amorphous Ga-Zn mixed oxide with a molar Ga-to-Zn ratio of 1:1, O atom (bonded to 2 Ga and 1 Zn; 2.92 Å from the defect) at interstitial H (charge -1; as H on metal; nearest metals Ga at 1.6 Å, Zn at 2.1 Å, Ga at 2.9 Å, Zn at 3.0 Å and Zn at 3.3 Å); LAK on r2SCAN geometries (remark: such values missed their lab check; a learned potential made the glass; usually not the lowest form at this charge; the sign means little, as η is near 1); NQCC C_Q for ¹⁷O: -4.67 MHz
C (No. 227), substitutional germanium impurity next to a carbon interstitial, charge -2, Cs symmetry, local vibrational mode: the 3rd highest of 5 found about its light atoms, mostly of atoms other than the defect's C; r2SCAN (remark: the defect has a further local mode, which wasn't calculated); harmonic wavenumber: 1493 cm^-1; harmonic frequency with one ¹²C atom 1.33 Å from the defect's C replaced by ¹³C: 1475 cm^-1